First-principles data

* zirconium titanium tin selenide Zr2TiSn2Se10 (P3m1), uniaxial strain ∥ [1-100]: -1.6%: HSE06+D3 calculated lowest direct bandgap 0.928 eV, strain energy 1.986 meV/atom, uniaxial normal stress (compression negative) -1.789 GPa
* HfNbS2Te2 (P3m1): rVV10 formation energy per atom -0.95 eV/atom